Calculated properties

When an O atom (bonded to 3 In and 1 Ga; 3.26 Å from the defect) at an O vacancy with one H 2.2 Å away (charge -1; as H on metal; the missing O was bonded to 2 In and 1 Zn; the metals nearest to the vacant site are In at 1.6 Å, Zn at 1.7 Å, In at 2.4 Å, Ga at 3.3 Å and In at 3.5 Å) in amorphous In-Ga-Zn oxide (In:Ga:Zn = 3:1:1) is calculated with r2SCAN (remark: such values missed their lab check; a learned potential made the glass; it may ionize in a larger cell; metals trap two of the electrons, and in HSE06 such forms are almost never as stable as charge +1), the C_Q(¹⁷O) is -2.09 MHz and the EFG asymmetry parameter η is 0.77.

When the etch step (*Si)SiI3 + HI(g) → *SiH + SiI4(g) (HI breaking the last Si-Si back bond) on H/Si(111) at a coverage of one H on every top-layer Si atom (simulation cell of 1.15 nm²) is calculated with HSE06-D3(BJ)//r2SCAN+rVV10 (remark: not checked against measurements), the adsorption energy E_ads before reaction (negative = exothermic) is -0.35 eV and the reaction energy from separated reactants to separated products is 0.08 eV.

We ran PBEsol on HSE06 geometries on Ir on Sn's site in rutile SnO2 (P42/mnm) (charge +2, spin 1/2, about D2h symmetry) and found that its net unpaired spin on all iridium atoms combined is 0.47 electrons, its net unpaired spin on all oxygen atoms combined is 0.52 electrons and its net unpaired spin on all tin atoms combined is 0.01 electrons.

We ran r2SCAN on r2SCAN+rVV10 geometries on a Hf atom (in C8H20HfN2; bonded to 2 N, and to 2 O of the surface) of the adsorbed product of the step O-Hf(NEt2)3* + H → O-Hf(NEt2)2* + HNEt2 (earlier: Hf(NEt2)4 binds at O-H and loses NEt2 as HNEt2) on α-cristobalite SiO2(101) with 4.9 single silanols per nm² (coverage 0.61 per nm²) (remark: the product may have lower forms) and found that its atoms-in-molecules (AIM) charge on Hf in the ground state is 1.91 e, its final-state Bader charge of Hf, including the core-hole charge is 2.02 e, its local spin magnetic moment on Hf in the ground state is 0.76 Bohr magnetons, its m_spin at the Hf site (core hole present) is 1.18 Bohr magnetons and its adsorbate's uptake of Bader electrons in response to core ionisation (overstates the charge transfer) is 0.28.

When gaseous MnBr(CO)5 (name: bromopentacarbonylmanganese) is calculated with binary-encounter-Bethe (BEB) theory on G0W0 levels//ωB97X-D3(BJ) (remark: not checked against measurements), the total electron ionization (EI) cross-section maximum is 22.5 Å² and the electron energy at which the ionization cross section peaks is 90 eV.

We ran r2SCAN+rVV10 on β-Si3N4(0001) with 6.0 OH and 6.0 NH per nm², after adsorbing 1.3 HCl per nm² (1.50 nm² cell) (remark: a rebuilt layer, which a real surface needn't reach; the starting surface has a lower form) and found that its avg. Bader partial charge prior to modification, surface N binding 1 added H is -2.42 e, its post-modification mean Bader charge of surface N bound to 1 added H is -2.02 e, its avg. N-Si back bond length, surface before modification, intact bonds, surface N with 1 added H is 1.729 Å and its d_bb(N–Si), mean over intact back bonds, after modification, surface N bonded to 1 added H is 1.706 Å.

We ran r2SCAN ΔSCF on r2SCAN+rVV10 geometries on a C atom (bonded to 2 H and 2 C) of intact adsorbed EtCOOH on bare Co(0001) (coverage 1.19 per nm²) (remark: not checked against measurements) and found that its initial-state part of the C 1s shift (relative to C bonded to 2 H and 2 C in gaseous EtCOOH, after adding the adsorbate-free surface's work function) is 1.62 eV.

We ran r2SCAN on a substrate-free layer, 2.99 nm thick, parallel to the (0001) plane of Ru (No. 194) (slab of 14 atomic layers, ordered H adlayer (7.9 atoms/nm²) on the top surface, 300 K, transport along [1-100]) (remark: not checked against measurements) and found that its ballistic conductance normalised to width is 54.3 G₀/nm, its Sharvin conductance per unit area is 1.41 ×10¹⁵ S/m², its area-normalized ballistic conductance relative to bulk is 1.00, its relative conductivity σ/σ_bulk (constant-τ approximation, same τ for both) is 0.833 and its ballistic conductance normalised by that of the bare film for the same transport direction is 0.956.

When gaseous AsCl2(NiPr2)⁺ (doublet, cation of: dichloro(diisopropylamino)arsine) is calculated with ωB97X-D3(BJ) (remark: the ion is at best metastable), the As–Cl interatomic distance (central atom to ligand) is 2.132 Å, the As–N distance is 1.958 Å, the angle between two As–Cl bonds is 101 degrees and the ∠Cl–As–N is 94 degrees.

When V_O–H complex near the a-Hf₀.₅Zr₀.₅O₂/a-SiO₂ interface (within non-crystalline Hf₀.₅Zr₀.₅O₂, 1.2 Å from interface no. 1) is calculated with HSE06 (remark: one site in one model; shallow levels aren't counted; the passivant doesn't stay bonded at the defect; includes a wider rearrangement of the stack), the stable charge state at the a-Hf₀.₅Zr₀.₅O₂ VBM is 3 e and the q(E_F = E_CBM), a-Hf₀.₅Zr₀.₅O₂ is 1 e.

We ran r2SCAN+rVV10 on SiH3(NiPr2) adsorbed on bare GaN(10-10) (coverage 1.01 per nm², reacted: split into SiC6H16N (on Ga and N) and H (on Ga), 1 Si-H bond opened) (remark: not checked against measurements; other products may be lower) and found that its reactive adsorption energy E_ads vs. gas-phase adsorbate (more negative = stronger binding) is -3.29 eV.

We ran ωB97M-V//ωB97X-D3(BJ) on the gas-phase protolysis NbH3Cp2 + HCOOH → NbH2(HCOO)Cp2 + H2 (remark: this method missed its lab check on transition metals' reaction enthalpies) and found that its Δ_rH(298 K) is -43.7 kJ mol⁻¹, its Gibbs free energy change for the reaction at 100 °C and 1 bar is -24.1 kJ mol⁻¹, its Gibbs free energy change for the reaction at 200 °C and 1 bar is -19.1 kJ mol⁻¹, its Gibbs free energy change for the reaction at 300 °C and 1 bar is -14.5 kJ mol⁻¹ and its Gibbs free energy change for the reaction at 400 °C and 1 bar is -10.1 kJ mol⁻¹.

When a single F adatom on bare rutile TiO2(110) is calculated with transition-state theory on HSE06//r2SCAN+rVV10 with r2SCAN+rVV10's prefactor (remark: the same calculation in r2SCAN+rVV10 missed its lab check on barriers; it may desorb before it hops; the program warned about an electronic state; may depend on the cell and k-mesh; depends on the slab's thickness), the site-to-site jump frequency per path along the second-easiest direction at 25 °C is 2e-32 s⁻¹, the site-to-site jump frequency per path along the second-easiest direction at 100 °C is 1.8e-23 s⁻¹, the site-to-site jump frequency per path along the second-easiest direction at 250 °C is 2.7e-13 s⁻¹ and the site-to-site jump frequency per path along the second-easiest direction at 400 °C is 1.2e-07 s⁻¹.

When Pb diffusion along the coincidence interface of Rh(111) with Al-terminated α-Al2O3(0001) (matched at 3:1 surface cells, rotated by 30°, Al2O3 strained by -2.2% and -2.2%) is calculated with PBEsol (remark: the same calculation in r2SCAN missed its lab check; an idealized interface; the cell's two interfaces act on each other across the thin layer), the segregation energy relative to the most stable site in bulk Rh (negative = favourable) is -1.19 eV.

When a Si atom occupying a Hf lattice site adjacent to a W atom occupying a Hf lattice site in HfZrO₄ (No. 7) (polar orthorhombic phase, Hf and Zr in alternate (001) planes, charge -1, spin 3/2, about C1 symmetry, nucleus: Zr with 7 O at 2.06 to 2.30 Å, 3.34 Å from the atom with the most spin) is calculated with PBEsol on HSE06 geometries (remark: not checked against measurements), the ⁹¹Zr quadrupole coupling constant C_Q is 28.1 MHz.

We ran r2SCAN+rVV10 on the band of the Si-Cl stretch of Cl bonded to Si (one mode per cell) at the reacting site before the step Cl* + H* → HCl(g) (at neighbouring atoms of two dimers in one row (Si-Cl and Si-H)) on otherwise clean Si0.75Ge0.25(001)-2×1 (2.4 nm² cell) and found that its ν̃_harm is 507 cm^-1 and its harmonic frequency with H replaced by D is 507 cm^-1.

We ran r2SCAN on an In atom (bonded to 5 O; 3.83 Å from the defect) at an O vacancy holding one H (charge +1; as H on metal; the missing O was bonded to 3 In; nearest metals In at 1.7 Å, In at 2.0 Å, In at 3.3 Å, Zn at 3.5 Å and In at 3.6 Å) in amorphous indium zinc oxide with an atomic In:Zn ratio of 2:1 (remark: such values missed their lab check, which had only other elements; a learned potential made the glass; includes a lasting rearrangement of the glass) and found that its ¹¹⁵In NQCC (C_Q) is -69 MHz and its EFG asymmetry parameter η is 0.34.

We ran transition-state theory with Eckart tunneling on PBE0-D3(BJ)//ωB97X-D3(BJ) (ωB97X-V for some structures) on the gas-phase silylation reaction NiCl₂ + SiHCl₃ → Ni(SiCl₃)Cl + HCl (remark: not checked against measurements; needs a change of spin, so may be far slower; another path, which needs no crossing of spins, may set the rate) and found that its base-10 logarithm of the bimolecular rate constant in cm³ molecule⁻¹ s⁻¹ for the singlet path at 100 °C in the high-pressure limit is -25.3, its base-10 logarithm of the bimolecular rate constant in cm³ molecule⁻¹ s⁻¹ for the singlet path at 200 °C in the high-pressure limit is -22.8, its base-10 logarithm of the bimolecular rate constant in cm³ molecule⁻¹ s⁻¹ for the singlet path at 300 °C in the high-pressure limit is -21.1 and its base-10 logarithm of the bimolecular rate constant in cm³ molecule⁻¹ s⁻¹ for the singlet path at 400 °C in the high-pressure limit is -19.9.

When AlMe2(OiPr) adsorbed on bare In0.5Ga0.5As(110) (non-dissociative adsorption, θ = 0.51 nm⁻²) is calculated with RPBE-D3//r2SCAN+rVV10 (remark: the same calculation in r2SCAN+rVV10 missed its lab check; the alloy is an ordered stand-in; counts from the monomer, though the vapour can be largely dimers), the E_slab+ads − E_slab − E_ads,free is -1.40 eV.

We ran binary-encounter-Bethe (BEB) theory on Hartree-Fock orbitals with an ωB97M-V threshold on gaseous GaMe2(CH2tBu) (name: dimethyl(neopentyl)gallium) (remark: this method missed its lab check) and found that its total electron ionization (EI) cross-section maximum is 22.3 Å².

We ran r2SCAN on an excess fluorine atom in a-Ru₃₇Ta₃₇N₂₆ (mean of the values at each cell's most stable position) (remark: a most stable site has a host atom moved to another place, and a lower one may have been missed; a learned potential made the glass) and found that its F–host nearest-neighbor distance is 2.16 Å and its CN(F) is 4.

We ran r2SCAN ΔSCF on r2SCAN+rVV10 geometries on a C atom (in C4H13N2Si; bonded to 3 H and N; one of 4 alike) of the adsorbed product of the step O-H* + SiH(NMe2)3 → O-SiH(NMe2)2* + HNMe2 on (2×1)-reconstructed Ge(100) surface with one Ge–OH and one Ge–H per dimer, all Ge–OH on the same side of the row (coverage 0.78 × 10¹⁴ cm⁻²) (remark: not checked against measurements; the product may have lower forms) and found that its E_B(C 1s) − E_B(C 1s, C bonded to 3 H and N in gas-phase SiH(NMe2)3) is -0.54 eV, its C 1s BE shift (initial-state only, vs. C bound to 3 H and N in (Me2N)3SiH gas) is 0.49 eV and its final-state (screening) part of the C 1s shift relative to C bonded to 3 H and N in gaseous SiH(NMe2)3 is -1.03 eV.

We ran r2SCAN+rVV10 on layered hexagonal (held flat) AlN with Hf on 6.25% of the cation sites and compensating vacancies on 2.08% of the cation sites (clamped to the wurtzite phase's (0001) plane at +1% biaxial strain, one quasi-random Al44Hf3N48 cell) and found that its average Bader charge of Al is 2.52 e, its average Bader charge of Hf is 2.34 e and its average Bader charge of N is -2.46 e.

When the reactant complex of the gas-phase abstraction Rh(MeCp)(chd) + Br → Rh(cyclo[CH2CHCHCHCHCH])(MeCp) + HBr (doublet; chd: 1,3-cyclohexadiene) is calculated with PBE0-D3(BJ)//ωB97X-D3(BJ) (remark: not checked against measurements), the ΔH_298 with respect to the isolated reactants is -135.4 kJ mol⁻¹.